formula & symmetry & method & second-order elastic constant C33 [GPa] & second-order elastic constant C44 [GPa] & second-order elastic constant C66 [GPa] & measured \\
\hline
otavite (cadmium carbonate) & - & AM05 & 99.7 & 31.7 & 43.0 & - \\
ferroelectric LiNbO3 & R3c & vdW-DF2 & 210 & 51.4 & 62.1 & C33 = 245 GPa (single crystal), C44 = 60 GPa (single crystal, constant field), C66 = 75 GPa (single crystal, from (c11-c12)/2) \\